{"compound": "Zr_Mo + H adatom pair in a suspended 2H-MoS₂ monolayer", "method": "rev-vdW-DF2", "remark": "the same atoms are lower as another defect; not checked against measurements", "binding energy for neutral pair from neutral constituents (energy cost of separating the pair) [eV]": 1.43}
{"compound": "Ta on W's site beside a vacancy of Se in free-standing monolayer 2H-WSe2", "method": "HSE06", "remark": "not checked against measurements", "binding energy for neutral pair from neutral constituents (energy cost of separating the pair) [eV]": 0.11}